DFT results

Ti2ZrN3 (Immm), uniaxially strained by -2% along [010] by PBE => longest distance from Ti to its first shell of neighbours 2.229 Å, mean transverse strain 0.474 %
LaSb3O8 (Cm), using the LaBi3O8 cell parameters by PBEsol => hole mass (harmonic mean over directions) 1.382 m_e